Compound & Space group & System & Theory & Remark & Result & experimental value \\
\hline
PbGd2F8 & C2/m, no. 12 & - & r2SCAN + spin-orbit coupling & - & MCA constant 0.16 MJ/m³; MAE 0.078 meV per magnetic atom & - \\
zinc oxide & R3m, no. 160 & - & GW (G₀W₀@r2SCAN) & - & theoretical VBM–CBM gap 3.02 eV & ZnO (phase not stated): band gap 3.37 eV (intrinsic ZnO) \\
NaMnVCl6 & P-31c, no. 163 & - & r2SCAN + spin-orbit coupling & - & m_orb(Mn) for M ∥ c 0.005 μB; μ_orb of Mn (spins ∥ [1 −1 0]) 0.004 μB & - \\
Sc5Pt2Au & Pbam, no. 55 & 197Au Mössbauer effect & r2SCAN & - & ΔEQ(Au) -2.25 mm/s; electric field gradient Vzz at Au -20.5 ×10²¹ V/m²; EFG asymmetry (Au) 0.43 & - \\
NaV2Br8 & C2/m, no. 12 & - & HSE06 & - & size of the largest magnetic moment inside any vanadium atomic sphere 1.75 μB & - \\
Sr2IrO3 & Immm, no. 71 & - & r2SCAN & - & unsigned quadrupole coupling constant (QCC) of Ir 151 MHz; highest pure quadrupole resonance frequency of iridium 75.4 MHz & - \\
BaLaCuSe2S & Cmcm, no. 63 & - & r2SCAN+rVV10 and r2SCAN & - & effective mass of the hole polaron 1.4 m_0 & - \\
Hf2(CN2)N2 & P-3m1 & interstitial Cu & r2SCAN with HSE06 band edges & - & (3+/+) CTL above the VBM 0.02 eV; (3+/+) CTL below the CBM 3.52 eV & - \\
CaEuH2Br2 & P4mm, no. 99 & - & r2SCAN + spin-orbit coupling & - & m_orb(Eu) for M ∥ c -0.035 μB; m_orb(Eu) for M ∥ a -0.022 μB & - \\
VFePt2 & P4/mmm & - & r2SCAN & - & electric field gradient Vzz at Pt 3.08 ×10²¹ V/m²; EFG asymmetry (Pt) 0.00 & - \\
Y3Mn2C6 & P63/m & - & r2SCAN & - & spin-wave exchange stiffness D 910 meV Å²; exchange stiffness constant 7.5 pJ/m & - \\
FeInZrS3 & Cmcm, no. 63 & - & HSE06 & - & theoretical VBM–CBM gap 0.34 eV & - \\
dicalcium manganate & Pbam, no. 55 & - & r2SCAN+U & - & Neel temperature 23 K; maximum spin-wave velocity 0.94 km s⁻¹ & Ca2MnO4 (K2NiF4 type): Néel temperature 114 K (weak ferromagnetism appears at ordering) \\
iron(III) phosphite & P6_3/m, no. 176 & at 600 K & r2SCAN+U & - & lattice component of thermal conductivity (κl) 2.1 W/m·K; lattice contribution to thermal conductivity in the isotopically pure limit 2.1 W/m·K; lattice thermal conductivity including grain-boundary scattering (100 nm grains) 1.8 W/m·K; thermal diffusivity due to phonons 0.79 mm²/s; anharmonic phonon linewidth as a percentage of phonon frequency (weighted by heat capacity) 4.3 & - \\
CsAgInBr6 & C2, no. 5 & - & r2SCAN+rVV10 shifted to the HSE06 gap & - & 589 nm absorption coefficient due to k-conserving transitions 20 per μm & - \\
Y3TiFe8 & R3m, no. 160 & - & r2SCAN + spin-orbit coupling & - & MCA constant 0.014 MJ/m³; MAE 0.0018 meV per magnetic atom & - \\
BTO & C222_1, no. 20 & native barium interstitial, in the growth that favours it most & r2SCAN with HSE06 band edges & - & defect formation energy ΔHD,q (q = +2, EF = EV) 0.26 eV; defect formation energy ΔHD,q (q = +1, EF = EV) 3.40 eV & - \\
TiVZn2 & P4/mmm, no. 123 & - & r2SCAN + spin-orbit coupling & - & MCA constant 0.052 MJ/m³; MAE 0.019 meV per magnetic atom & - \\
NiPt2 & C2/m & - & r2SCAN + spin-orbit coupling & - & orbital magnetic moment of nickel with spins along [0.77 0 1] 0.027 μB; μ_orb of Ni (spins ∥ b) -0.003 μB & - \\
MnFePtGa & Imm2, no. 44 & - & r2SCAN + spin-orbit coupling & - & m_orb(Mn) for M ∥ a 0.021 μB; m_orb(Fe) for M ∥ a 0.057 μB; m_orb(Ga) for M ∥ a 0.003 μB; μ_orb of Mn (spins ∥ b) 0.023 μB; μ_orb of Fe (spins ∥ b) 0.063 μB & - \\
BaRh(SO4)2 & P-1, no. 2 & - & r2SCAN & - & electron effective mass m* 22.00 m_0 & - \\
Ti11Au4Zn9 & Cmmm & 197Au Mössbauer spectrum & r2SCAN & - & ΔEQ(Au) -1.75 mm/s; electric field gradient Vzz at Au -16.5 ×10²¹ V/m²; EFG asymmetry (Au) 0.11 & - \\
Ba2MgBiSb & Cmc2_1, no. 36 & antimony vacancy defect & DD-RSH-CAM & further charges may be stable & (3+/2+) CTL above the VBM 0.08 eV; (3+/2+) CTL below the CBM 1.17 eV; (2+/+) CTL above the VBM 0.62 eV; (2+/+) CTL below the CBM 0.63 eV; (+/0) CTL above the VBM 1.23 eV; (+/0) CTL below the CBM 0.02 eV & - \\
PtTe2 on AlGaSb2(001) & - & - & r2SCAN & - & areal energy density of the interface 0.32 J/m2 & - \\